When the band of the O-H stretch of OH bonded to Si (one mode per cell) at the reacting site after the step O-HfCl3* + tBuOH → O-HfCl2(OtBu)* + HCl (earlier: HfCl4 binds at O-H and loses Cl as HCl) on α-cristobalite SiO2(101) with 4.9 single silanols per nm² (1.6 nm² cell) is calculated with r²SCAN+rVV10 (remark: not checked against measurements; the product may have lower forms), the IR intensity per cell with the field normal to the surface is 4.7 km/mol.